Simulation summary

## diamond-cubic Ge (space group Fd-3m), In on Ge's site next to S on Ge's site, at the measured lattice, charge 0, spin 1/2, about C3v symmetry
DD-PBE0 on HSE06 geometries results
remark: the cell is far too small for this state; sensitive to the k-mesh
total net spin on germanium atoms: 0.94 electrons
total net spin on indium atoms: 0.01 electrons
total net spin on sulfur atoms: 0.05 electrons

## α-quartz GeO2 (space group P3121), Hf on Ge's site next to N on O's site, charge +1, spin 1, about C1 symmetry
PBEsol on HSE06 geometries results
total net spin on germanium atoms: 0.01 electrons
total net spin on hafnium atoms: -0.02 electrons
total net spin on nitrogen atoms: 1.78 electrons
total net spin on oxygen atoms: 0.23 electrons